Calculated properties

formula & space group & system & method & remark & result & measured \\
\hline
φ-In$_{2}$Ag & - & Ta$_{\mathrm{Ag}}$ center, substitution level 1/8 & r²SCAN+D3(BJ)+SOC & - & electronic DOS in a window of about ±0.4 eV centered on the Fermi energy 0.439 states/eV per atom & - \\
orthorhombic FrGaP (francium gallium phosphide) & Immm, #71 & - & HSE06 & doubtful: it includes the strain energy of another functional's geometry & ΔH$_{f}$ -0.36 eV atom⁻¹ & - \\
cubic Pt$_{4}$Lu$_{3}$YLi$_{4}$Ge$_{4}$ & P$\bar{4}$3m, #215 & - & PET-OMAD-S (machine-learned potential) & - & polycrystalline transverse sound velocity 1.647 km/s; Debye temperature from elastic constants 217.4 K & - \\
orthorhombic TiPtPd intermetallic & Pnma, #62 & - & r²SCAN+SOC & - & electronic DOS in a window of about ±0.4 eV centered on the Fermi energy 0.588 states/eV per atom & - \\
rhombohedral Sc$_{8}$As$_{3}$Te$_{4}$S & R$\bar{3}$m, #166 & neutral V$_{\mathrm{As}}$ center, vs. pure elements, 32 atoms/cell & PBEsol & - & E$_{form}$ 3.85 eV & - \\
tetragonal Pt$_{2}$PdCu$_{3}$ intermetallic & P4/mmm, #123 & (110)-oriented surface, t$_{film}$ = 5.8 Å & EAM (force field) & - & E$_{surf}$ 2.17 J m⁻² & - \\
trigonal cadmium(II) oxide (CdO) & P3m1, #156 & Zn$_{\mathrm{Cd}}$ center (site 2 of 6), substitution level 1/24 & HSE06 & - & calculated maximum gap around the Fermi energy 1.065 eV; calculated HOMO-LUMO gap 1.065 eV & undoped CdO (Fm-3m): optical gap = 2.2 eV \\
tetragonal NbCu$_{2}$Zn$_{3}$ intermetallic & P4/mmm, #123 & (110)-oriented surface, t$_{film}$ = 4.0 Å & LDA & - & work function φ 4.24 eV & - \\
trigonal MnSrTeO$_{6}$(11$\bar{2}$0) surface & P312, #149 & t$_{film}$ = 7.6 Å & BEEF-vdW & - & magnetic moment per atom 0.33 Bohr magnetons per atom & - \\
cubic NiAlGe (nickel aluminum germanide) & F$\bar{4}$3m, #216 & (110)-oriented surface, t$_{film}$ = 9.9 Å & r²SCAN+rVV10 & - & E$_{surf}$ 1.71 J m⁻² & - \\
orthorhombic Ni$_{5}$Al intermetallic & Cmmm, #65 & Ga$_{\mathrm{Al}}$ center, substitution level 1/6 & PBEsol & - & length of lattice vector a 3.525 Å; b lattice parameter 10.46 Å; cell length c 3.487 Å; mean dopant–neighbour distance over the 12 closest atoms 2.487 Å; relative change in volume per atom 0.096 % & - \\
tetragonal Y$_{2}$Pd$_{3}$RhGe$_{4}$ (yttrium palladium rhodium germanide) & P$\bar{4}$m2, #115 & neutral V$_{\mathrm{Pd}}$ center (4-fold site), 40 atoms/cell & PBEsol & - & electronic DOS in a window of about ±0.4 eV centered on the Fermi energy 0.505 states/eV per atom & - \\